When Ga<sub>5</sub>PAs<sub>2</sub>Sb<sub>2</sub> in Imm2 is calculated with r²SCAN, the hole effective mass (harmonic mean over directions) is 0.102 m0.
When Si<sub>3</sub>GeS<sub>6</sub>Se<sub>2</sub> in P1 is calculated with rVV10 (remark: doubtful: it relaxed to a cell whose proportions differ from the given one's by over 8%), the hole effective mass (harmonic mean over directions) is 1.562 m0, the G<sub>H</sub> is 7.43 GPa, the Hill-averaged Young's modulus is 19.58 GPa, the max. Γ phonon freq. (computed cell) is 556.7 1/cm, the energy of mixing ΔE<sub>mix</sub> (reference states: Si<sub>2</sub>S<sub>3</sub>Se and Ge<sub>2</sub>S<sub>3</sub>Se, both in space group Cm) is 2.694 meV atom⁻¹ and the Voigt-Reuss-Hill Poisson ratio ν<sub>VRH</sub> is 0.317.
When Ca<sub>2</sub>TiPtO<sub>6</sub> in I4/m is calculated with GGA-PBEsol (remark: doubtful), the hole effective mass (harmonic mean over directions) is 1.903 m0.
We ran r²SCAN on MgBeZn2O4 in I-42m and found that its hole effective mass (harmonic mean over directions) is 0.927 m0.
We ran GGA-PBEsol on InAlS2 in C2/c and found that its hole effective mass (harmonic mean over directions) is 0.506 m0, its G<sub>H</sub> is 11.13 GPa, its Hill-averaged Young's modulus is 28.85 GPa, its Voigt-Reuss-Hill Poisson ratio ν<sub>VRH</sub> is 0.296 and its isotropic aggregate V<sub>P</sub> is 3.234 km/s.
When K<sub>4</sub>IClBr<sub>2</sub> in I-4 is calculated with r²SCAN (remark: doubtful), the hole effective mass (harmonic mean over directions) is 9.186 m0.
We ran optB88-vdW on Cs<sub>2</sub>LaAgI<sub>6</sub> in P-3m1 and found that its hole effective mass (harmonic mean over directions) is 1.095 m0.
When Ga4Se7S in P1 is calculated with MS0 (remark: doubtful), the hole effective mass (harmonic mean over directions) is 1.626 m0.
When Sr<sub>3</sub>Se<sub>2</sub>Te in P-3m1 is calculated with TM, the hole effective mass (harmonic mean over directions) is 0.480 m0.
When ScAsO<sub>4</sub> in P2<sub>1</sub>/c is calculated with GGA-PBEsol, the hole effective mass (harmonic mean over directions) is 2.040 m0, the G<sub>H</sub> is 112.0 GPa, the Hill-averaged Young's modulus is 282.5 GPa, the Voigt-Reuss-Hill Poisson ratio ν<sub>VRH</sub> is 0.261 and the isotropic aggregate V<sub>P</sub> is 8.439 km/s.
We ran AM05 on AlInGa4PAs5 in Pmm2 and found that its hole effective mass (harmonic mean over directions) is 0.116 m0 and its energy of mixing ΔE<sub>mix</sub> (reference states: In<sub>2</sub>Ga<sub>4</sub>PAs<sub>5</sub> and Al<sub>2</sub>Ga<sub>4</sub>PAs<sub>5</sub>, both in space group Pmm2) is 5.217 meV atom⁻¹.
When NaPt<sub>2</sub>Se<sub>3</sub> in R-3m is calculated with r²SCAN+D3(BJ), the hole effective mass (harmonic mean over directions) is 0.577 m0.
We ran r²SCAN+D3(BJ)-ATM on Na<sub>3</sub>AgCl<sub>3</sub>Br in Pm-3m (remark: doubtful) and found that its hole effective mass (harmonic mean over directions) is 0.802 m0.
We ran r²SCAN on TlGeSbBr<sub>6</sub> in P312 and found that its hole effective mass (harmonic mean over directions) is 0.555 m0.
We ran GGA-PBEsol on ordered Sn<sub>0.5</sub>Ge<sub>0.1</sub>Si<sub>0.4</sub> in Imm2 (remark: doubtful: the gap is so narrow that the bands may be inverted) and found that its hole effective mass (harmonic mean over directions) is 0.058 m0.
We ran SOGGA on YInSe<sub>2</sub> in R-3m (remark: doubtful: the gap is so narrow that the bands may be inverted) and found that its hole effective mass (harmonic mean over directions) is 0.176 m0.